{"formula": "LaFe", "sg": "R-3m, No. 166", "case": "(11-20) face, 3.9 Å film", "xc": "MACE-MPA-0 (machine-learned potential)", "surface energy [J/m2]": 1.02}